First-principles data

| Crystal | Symmetry | Theory | Result |
|---|---|---|---|
| C20H10Cl2N2O2 | P-1 | r2SCAN with spin–orbit coupling | spin-splitting energy ΔE (VB) 0.00 meV; VB spin-splitting coefficient α 0.00 eV Å; conduction-band spin splitting 0.00 meV; conduction band spin splitting parameter α$_c$ 0.00 eV Å |
| NbSr$_2$RbO$_5$ | Immm | r2SCAN with spin–orbit coupling | spin-splitting energy ΔE (VB) 0.00 meV; VB spin-splitting coefficient α 0.00 eV Å; conduction-band spin splitting 0.00 meV; conduction band spin splitting parameter α$_c$ 0.00 eV Å |
| Bi$_4$Ba$_7$O | C2/m | r2SCAN with spin–orbit coupling | spin-splitting energy ΔE (VB) 0.00 meV; VB spin-splitting coefficient α 0.00 eV Å; conduction-band spin splitting 0.00 meV; conduction band spin splitting parameter α$_c$ 0.00 eV Å |
| AgHg2PO4 | Pbam | r2SCAN with spin–orbit coupling | spin-splitting energy ΔE (VB) 0.00 meV; VB spin-splitting coefficient α 0.00 eV Å; conduction-band spin splitting 0.00 meV; conduction band spin splitting parameter α$_c$ 0.00 eV Å |
| RaBi2F8 | C2/m | r2SCAN with spin–orbit coupling | spin-splitting energy ΔE (VB) 0.00 meV; VB spin-splitting coefficient α 0.00 eV Å; conduction-band spin splitting 0.00 meV; conduction band spin splitting parameter α$_c$ 0.00 eV Å |
| AgRbCsSb | Ama2 | r2SCAN with spin–orbit coupling | spin-splitting energy ΔE (VB) 25 meV; VB spin-splitting coefficient α 0.15 eV Å; conduction-band spin splitting 0.00 meV; conduction band spin splitting parameter α$_c$ 0.08 eV Å |
| Cl6 K1 Rb5 | No. 12 | r2SCAN with spin–orbit coupling | spin-splitting energy ΔE (VB) 0.00 meV; VB spin-splitting coefficient α 0.00 eV Å; conduction-band spin splitting 0.00 meV; conduction band spin splitting parameter α$_c$ 0.00 eV Å |
| AlCa$_3$N$_3$ | Cmce | r2SCAN with spin–orbit coupling | spin-splitting energy ΔE (VB) 0.00 meV; VB spin-splitting coefficient α 0.00 eV Å; conduction-band spin splitting 0.00 meV; conduction band spin splitting parameter α$_c$ 0.00 eV Å |
| Rb3Tl3MgBr8 | R-3m | r2SCAN with spin–orbit coupling | spin-splitting energy ΔE (VB) 0.00 meV; VB spin-splitting coefficient α 0.00 eV Å; conduction-band spin splitting 0.00 meV; conduction band spin splitting parameter α$_c$ 0.00 eV Å |
| C$_{16}$H$_{13}$NO$_5$ | P-1 | r2SCAN with spin–orbit coupling | spin-splitting energy ΔE (VB) 0.00 meV; VB spin-splitting coefficient α 0.00 eV Å; conduction-band spin splitting 0.00 meV; conduction band spin splitting parameter α$_c$ 0.00 eV Å |
| NaRb$_3$F$_4$ | I4/mmm | r2SCAN with spin–orbit coupling | spin-splitting energy ΔE (VB) 0.00 meV; VB spin-splitting coefficient α 0.00 eV Å; conduction-band spin splitting 0.00 meV; conduction band spin splitting parameter α$_c$ 0.00 eV Å |
| VNaTeO$_6$ | P-31c | r2SCAN with spin–orbit coupling | spin-splitting energy ΔE (VB) 0.00 meV; VB spin-splitting coefficient α 0.00 eV Å; conduction-band spin splitting 0.00 meV; conduction band spin splitting parameter α$_c$ 0.00 eV Å |
| Ba2ScCl7 | P21/c | r2SCAN with spin–orbit coupling | spin-splitting energy ΔE (VB) 0.00 meV; VB spin-splitting coefficient α 0.00 eV Å; conduction-band spin splitting 0.00 meV; conduction band spin splitting parameter α$_c$ 0.00 eV Å |
| ZnHg$_2$K$_3$F$_9$ | P-3m1 | r2SCAN with spin–orbit coupling | spin-splitting energy ΔE (VB) 0.00 meV; VB spin-splitting coefficient α 0.00 eV Å; conduction-band spin splitting 0.00 meV; conduction band spin splitting parameter α$_c$ 0.00 eV Å |
| YNaTeSe | R3m | r2SCAN with spin–orbit coupling | spin-splitting energy ΔE (VB) 0.00 meV; conduction-band spin splitting 0.00 meV |
| Li4HgAs2 | R-3m | r2SCAN with spin–orbit coupling | spin-splitting energy ΔE (VB) 0.00 meV; VB spin-splitting coefficient α 0.00 eV Å; conduction-band spin splitting 0.00 meV; conduction band spin splitting parameter α$_c$ 0.00 eV Å |
| Ac$_2$IF$_5$ | Immm | r2SCAN with spin–orbit coupling | spin-splitting energy ΔE (VB) 0.00 meV; VB spin-splitting coefficient α 0.00 eV Å; conduction-band spin splitting 0.00 meV; conduction band spin splitting parameter α$_c$ 0.00 eV Å |
| C$_4$H$_4$BrCu$_3$N$_6$ | P-1 | r2SCAN with spin–orbit coupling | spin-splitting energy ΔE (VB) 0.00 meV; VB spin-splitting coefficient α 0.00 eV Å; conduction-band spin splitting 0.00 meV; conduction band spin splitting parameter α$_c$ 0.00 eV Å |
| MoNa$_2$Te$_4$O$_{12}$ | C2/c | r2SCAN with spin–orbit coupling | spin-splitting energy ΔE (VB) 0.00 meV; VB spin-splitting coefficient α 0.00 eV Å; conduction-band spin splitting 0.00 meV; conduction band spin splitting parameter α$_c$ 0.00 eV Å |
| LiAlN$_4$H$_8$ | P2$_1$/c | r2SCAN with spin–orbit coupling | spin-splitting energy ΔE (VB) 0.00 meV; VB spin-splitting coefficient α 0.00 eV Å; conduction-band spin splitting 0.00 meV; conduction band spin splitting parameter α$_c$ 0.00 eV Å |
| Rb$_3$GeSe$_3$ | C2/m | r2SCAN with spin–orbit coupling | spin-splitting energy ΔE (VB) 0.00 meV; VB spin-splitting coefficient α 0.00 eV Å; conduction-band spin splitting 0.00 meV; conduction band spin splitting parameter α$_c$ 0.00 eV Å |
| C$_{10}$H$_{16}$Cl$_6$ | C2/c | r2SCAN with spin–orbit coupling | spin-splitting energy ΔE (VB) 0.00 meV; VB spin-splitting coefficient α 0.00 eV Å; conduction-band spin splitting 0.00 meV; conduction band spin splitting parameter α$_c$ 0.00 eV Å |
| NaInSn2Br8 | P2/m | r2SCAN with spin–orbit coupling | spin-splitting energy ΔE (VB) 0.00 meV; VB spin-splitting coefficient α 0.00 eV Å; conduction-band spin splitting 0.00 meV; conduction band spin splitting parameter α$_c$ 0.00 eV Å |
| Ag$_2$Rb$_3$Cl$_5$ | Immm | r2SCAN with spin–orbit coupling | spin-splitting energy ΔE (VB) 0.00 meV; VB spin-splitting coefficient α 0.00 eV Å; conduction-band spin splitting 0.00 meV; conduction band spin splitting parameter α$_c$ 0.00 eV Å |